Computed values

Formula & Symmetry & Theory & Remark & Result \\
\hline
tetragonal Mo$_{3}$B$_{2}$ & P4/mbm & DFT-PBEsol & - & density of states within about 0.2 eV of the Fermi energy 0.487 states/eV per atom \\
orthorhombic CBr$_{4}$N$_{2}$S$_{3}$ & Pna2$_{1}$ & r2SCAN+D3(BJ) & doubtful & m$_{h}$* (harmonic average over directions) 3.074 mₑ \\